First-principles data

Formula & System & Theory & Remark & Segregation energy from the film's middle (negative if favorable) [eV per La] \\
\hline
unsupported 6-cation-layer slab model of the rutile (P42/mnm) TiO2 (110) surface & 2×1 cell, bare, La–F codoped (1 La for Ti, 1 F for O) per 38 Å² cell, dopants in the second cation layer & r2SCAN+rVV10 & this method missed its lab check & -0.727 \\
vacuum-separated HfO2 (010) slab containing 6 cation planes and constructed from the non-centrosymmetric orthorhombic structure (space group Pca2_1) & polar axis c, 2×1 cell, bare, doped with 1 La for Hf and 1 interstitial H per 53 Å² cell, dopants in the second cation layer at the face with the higher vacuum level before doping & r2SCAN on r2SCAN+rVV10 geometries & the same calculation in r2SCAN+rVV10 missed its lab check & -0.620 \\
m-ZrO2 (111) slab in vacuum (P21/c, 6 cation layers) & bare surfaces, 1 La_Zr paired with 1 H_i per 49 Å² of cell area, dopants in the surface cation layer & PBEsol on r2SCAN+rVV10 geometries & the same calculation in r2SCAN+rVV10 missed its lab check & -2.343 \\